DFT results

Cd$_4$HgZnS$_6$ (P3m1) by hybrid DFT (HSE06) => lowest optical phonon frequency at Γ (imaginary shown as negative) 24.13 1/cm
Ga$_4$Al$_2$N$_4$SbP (Cm), +3% biaxial strain in (100), no Poisson relaxation by DFT (r2SCAN) => lowest optical phonon frequency at Γ (imaginary shown as negative) 98.21 1/cm
NiAs-type titanium(II) selenide, +2% biaxial strain in (11-20), no Poisson relaxation by DFT (PBEsol) => lowest optical phonon frequency at Γ (imaginary shown as negative) 162.7 1/cm
Sr$_2$CuZn (R3m) by AM05 => lowest optical phonon frequency at Γ (imaginary shown as negative) 67.35 1/cm
LuSbCl$_6$ (C2) by MACE-MPA-0+D3(BJ) (machine-learned potential) => lowest optical phonon frequency at Γ (imaginary shown as negative) 40.48 1/cm
HfNiSi (I4/mmm) by MACE-MPA-0 (machine-learned potential) => lowest optical phonon frequency at Γ (imaginary shown as negative) 92.53 1/cm
Ti$_3$Cu$_2$ (I4/mmm), external pressure of 8 GPa by DFT (PBEsol) => lowest optical phonon frequency at Γ (imaginary shown as negative) 163.3 1/cm
InGa$_2$B$_2$Sb$_5$ (R3m) by PET-OMAD-S (machine-learned potential) => lowest optical phonon frequency at Γ (imaginary shown as negative) 30.76 1/cm
Cu$_2$Hg$_2$Ga$_2$TeS$_5$ (P1), in the Cu$_2$Hg$_2$In$_2$TeS$_5$ lattice by PET-OMAD-S (machine-learned potential) => lowest optical phonon frequency at Γ (imaginary shown as negative) 30.85 1/cm
Hf$_2$AlN$_3$ (Immm) by DFT (r2SCAN) => lowest optical phonon frequency at Γ (imaginary shown as negative) 140.3 1/cm
ordered YSi$_{0.75}$Ge$_{0.25}$ (Cm) by hybrid DFT (HSE06) => lowest optical phonon frequency at Γ (imaginary shown as negative) 112.9 1/cm
Li$_2$SrTiO$_4$ (I-42m), in the Li$_2$BaTiO$_4$ lattice by DFT (PBEsol) => lowest optical phonon frequency at Γ (imaginary shown as negative) 124.4 1/cm, average electronic part of the relative permittivity 3.587, direction-averaged n(0) 1.894, refractive index difference n$_e$ − n$_o$ 0.012
MgSnO3 (P21/m), +3% biaxial strain in the (001) plane, other dimensions held by HSE06+D3(BJ) => lowest optical phonon frequency at Γ (imaginary shown as negative) 78.60 1/cm
CuAl$_2$BiSe$_2$ (I-4m2) by PET-OMAD-S (machine-learned potential) => lowest optical phonon frequency at Γ (imaginary shown as negative) 41.46 1/cm, lattice thermal conductivity (κ$_{xx}$ + κ$_{yy}$ + κ$_{zz}$)/3 at room temperature 4.815 W/(m·K), basal-plane (⊥ c) lattice thermal conductivity at room temperature 5.642 W/(m·K), average lattice thermal conductivity of the isotopically pure crystal at room temperature 4.842 W/(m·K)
α-MgCl2 (R-3m) by PBEsol+D3 => lowest optical phonon frequency at Γ (imaginary shown as negative) 163.3 1/cm
Mg$_4$SSe$_2$Te (C2/m) by DFT (r2SCAN) => lowest optical phonon frequency at Γ (imaginary shown as negative) 85.28 1/cm